Q: What does r²SCAN give for Mn<sub>Ti</sub> in Hf<sub>2</sub>Nb<sub>2</sub>TiC<sub>5</sub> (R3m, #160) (1 in every 4 substituted) (remark: doubtful)?
A: The density of states within about 0.4 eV of the Fermi level is 0.277 states/eV per atom, the net spin moment of the cell is 2.278 μB and the largest spin moment on one atom is 2.700 μB.

Task: estimate the vdW-DF2 result for delafossite copper gallium oxide (remark: doubtful: it includes the strain energy of another functional's geometry).
Answer: energy of formation -1.46 eV/atom

Q: What does PBEsol give for a (110)-oriented surface of thallium hexafluorogermanate (Tl<sub>2</sub>GeF<sub>6</sub>) (Fm-3m, #225) (slab thickness = 12.0 Å)?
A: The surface energy is 0.11 J/m2.

Q: What does r²SCAN give for Pt<sub>Ni</sub> in Sc<sub>3</sub>NiZn<sub>2</sub> (C2/m, #12) (1 in every 4 substituted)?
A: The substitution energy is -1.91 eV.

Task: estimate the TM result for V<sub>Zn</sub><sup>0</sup> (next to 6 Pt, 2 Rh and 4 Zn) in RhPt<sub>5</sub>Zn<sub>6</sub> (P2/m, #10) (24-atom supercell, referenced to the pure elements) (remark: doubtful: it includes the strain energy of another functional's geometry).
Answer: defect formation energy 2.64 eV

Q: What does r²SCAN give for TiCrN<sub>2</sub> (P-3m1, #164) (remark: not the ground state)?
A: The lattice constant a is 2.983 Å and the lattice constant c is 14.43 Å.

Task: estimate the r²SCAN result for a neutral Ni vacancy (site 2 of 3) in Fe4RhNi3 (Pmma) (32-atom cell).
Answer: mean outward shift of the defect site's first shell of neighbours -0.024 Å and largest shift of a host atom 0.230 Å

Task: estimate the PBEsol result for a (100)-oriented surface of ordered In<sub>0.8</sub>Al<sub>0.2</sub>P<sub>0.8</sub>Sb<sub>0.2</sub> (I-4m2, #119) (slab thickness = 6.3 Å).
Answer: surface energy 0.69 J/m2